DFT results

| Crystal | Space group | Theory | Bulk modulus [GPa] |
|---|---|---|---|
| AlSiTe | R-3m | r2SCAN+rVV10 | 34 |
| Zr3NiPtCuAl3 | P-6 | DFT-r2SCAN | 148 |
| Ba2TaO4 | I4/mmm | DFT-r2SCAN | 124 |
| Sc-Pd-Ag-Ga compound Sc4PdAgGa2 | R-3m | DFT-r2SCAN | 95 |
| Au5Zn | Cmmm | DFT-r2SCAN | 147 |
| Nd-Mn-Bi compound Nd3MnBi5 | P63/mcm | r2SCAN+rVV10 | 60 |
| Ba2Ta15O32 | R-3 | DFT-r2SCAN | 146 |
| RbSbBrF3 | P-1 | DFT-r2SCAN | 17 |